Computed values

monoclinic HfO2 (P2_1/c), Ta substitutional on Hf paired with H at an interstitial site, μ_tot(q = +1) = 1 μB, μ_tot(q = 0) = 0 μB, q = +1 in a metastable atomic configuration by r2SCAN (remark: one charge is never the lowest (negative U); one vibration describes it poorly; from an extrapolated curve; such barriers missed their lab check, and real ones can be far lower) → classical e⁻ capture barrier (CCD curve crossing, q_initial = +1) 0.25 eV, Marcus barrier for conduction-band electron capture by the +1 charge state 0.00 eV